Computed values

[r2SCAN + spin-orbit coupling] LiBa2B5O10 (space group P21/m), n-type conduction: Seebeck coefficient α for a doping density of 1e+18/cm³ at 600 K = -570 μV/K, Seebeck coefficient α for a doping density of 1e+19/cm³ at 600 K = -373 μV/K, Seebeck coefficient α for a doping density of 1e+20/cm³ at 600 K = -192 μV/K, Seebeck coefficient α for a doping density of 1e+21/cm³ at 600 K = -78 μV/K